DFT results

compound & system & method & remark & initial-state Ga 1s core-level binding energy shift relative to the Ga average in the defect-free film [eV] & ΔE$_{B}$(Ga 1s, initial state) with respect to the same site in the defect-free cell [eV] \\
\hline
amorphous InGaZnO$_{4}$ (a-InGaZnO$_{4}$) & Ga atom (bonded to 4 O; 3.95 Å from the defect) at an O vacancy (charge 0; the missing O was bonded to 2 In and 1 Ga; nearest metals Ga at 1.7 Å, In at 1.9 Å, In at 2.7 Å, In at 3.5 Å and In at 3.6 Å) & r2SCAN meta-GGA & not checked against measurements; a learned potential made the glass; with the core hole its sign may differ & -0.13 & 0.04 \\
amorphous Ga$_{2}$O$_{3}$ (a-Ga$_{2}$O$_{3}$) & Ga atom (bonded to 5 O; 3.49 Å from the defect) at interstitial H (charge -1; as H on metal; nearest metals Ga at 1.5 Å, Ga at 2.7 Å, Ga at 2.9 Å, Ga at 3.1 Å and Ga at 3.4 Å) & r2SCAN meta-GGA & not checked against measurements; a learned potential made the glass; usually not the lowest form at this charge; without the cell's charged background, about 0.2 eV higher per unit of positive charge; with the core hole its sign may differ & -0.17 & 0.03 \\
amorphous 1:3:2 indium-gallium-zinc oxide & Ga atom (bonded to 4 O; 3.18 Å from the defect) at an O vacancy (charge 0; the missing O was bonded to 2 In and 1 Ga; nearest metals In at 1.6 Å, Ga at 1.9 Å, In at 2.0 Å, Ga at 3.2 Å and Ga at 3.2 Å) & r2SCAN meta-GGA & not checked against measurements; a learned potential made the glass; with the core hole its sign may differ & -0.54 & -0.02 \\